Simulation summary

La3Pd2Ge4 (space group C2/m, monoclinic) was studied in r2SCAN, where its average interband contribution to Im(ε) in the 800–2500 nm range equals 28.

Mg2AgGaAl (space group P2_1/m, monoclinic) was studied in r2SCAN, where its average interband contribution to Im(ε) in the 800–2500 nm range equals 41.

Within r2SCAN, Ta3GaN (space group Cmcm, orthorhombic) is found to have an average interband contribution to Im(ε) in the 800–2500 nm range of 36.

YSc3Ru2 (space group P4/mmm, tetragonal) was studied in r2SCAN, where its average interband contribution to Im(ε) in the 800–2500 nm range equals 34.

Within r2SCAN, La3RhIn3Pb2 (space group P-62m, hexagonal) is found to have an average interband contribution to Im(ε) in the 800–2500 nm range of 25.

La3Rh2Sn4 (space group C2/m, monoclinic) was studied in r2SCAN, where its average interband contribution to Im(ε) in the 800–2500 nm range equals 28.

LuRuGa2 (space group P2_1/m, monoclinic) was studied in r2SCAN, where its average interband contribution to Im(ε) in the 800–2500 nm range equals 31.

Within r2SCAN, Pd7Cu4Au (space group P-3m1, trigonal) is found to have an average interband contribution to Im(ε) in the 800–2500 nm range of 46.

LuPo (space group Fm-3m, cubic) was studied in r2SCAN+rVV10, where its average interband contribution to Im(ε) in the 800–2500 nm range equals 9.5.

Within r2SCAN, Sc2NiGe2 (space group P4/mbm, tetragonal) is found to have an average interband contribution to Im(ε) in the 800–2500 nm range of 27.

Within r2SCAN, ZrV2P (space group Cmcm, orthorhombic) is found to have an average interband contribution to Im(ε) in the 800–2500 nm range of 34.

Sc6CSe3S2 (space group C2/m) was studied in r2SCAN, where its average interband contribution to Im(ε) in the 800–2500 nm range equals 10.

Nb4GaC2Sb (space group P-6m2) was studied in r2SCAN, where its average interband contribution to Im(ε) in the 800–2500 nm range equals 39.

Within r2SCAN, BaRh2SnGe (space group I4mm, tetragonal) is found to have an average interband contribution to Im(ε) in the 800–2500 nm range of 23.

V5Ru3 (space group Cmmm, orthorhombic) was studied in r2SCAN, where its average interband contribution to Im(ε) in the 800–2500 nm range equals 58.

Within r2SCAN, Sc2ZrCu4Ge4 (space group Immm, orthorhombic) is found to have an average interband contribution to Im(ε) in the 800–2500 nm range of 25.